Calculated properties

NaLiZnTe2 (P3m1) / r2SCAN, of the electrons alone, at long wavelengths / birefringence δ: 0.156 / refractive index: 2.453